Simulation summary

AlInZn₄MgO₈ in P2/m by DFT-r2SCAN => calculated Eg^dir 1.81 eV
CdSbAs in I2₁2₁2₁ by r2SCANh => calculated Eg^dir 1.35 eV, calculated band gap in the presence of spin-orbit coupling 0.63 eV, ρ_calc 6.05 g/cm3, decomposition energy ΔEd (compound minus competing phases) 6 meV per atom
V₄Ba₆SeS₁₅ in R3c by DFT-HSE06 => calculated Eg^dir 2.45 eV
PtLaSb in F4̄3m by r2SCANh => calculated Eg^dir 0.81 eV, ρ_calc 9.52 g/cm3, decomposition energy ΔEd (compound minus competing phases) 43 meV per atom
RhYSe₂S in Pnma by HSE06+D3 => calculated Eg^dir 1.35 eV, calculated band gap in the presence of spin-orbit coupling 1.05 eV, ρ_calc 6.76 g/cm3, decomposition energy ΔEd (compound minus competing phases) 23 meV per atom
PtNa₂Te₂ in Immm by HSE06+D3 => calculated Eg^dir 1.90 eV, ρ_calc 5.81 g/cm3, decomposition energy ΔEd (compound minus competing phases) 172 meV per atom
In₆Ba₄O₁₃ in Iba2 by DFT-HSE06 => calculated Eg^dir 1.76 eV, ρ_calc 6.64 g/cm3, decomposition energy ΔEd (compound minus competing phases) 36 meV per atom
YLaSrSe₄ in I2₁2₁2₁ by DFT-HSE06 => calculated Eg^dir 2.59 eV, ρ_calc 5.75 g/cm3, decomposition energy ΔEd (compound minus competing phases) 46 meV per atom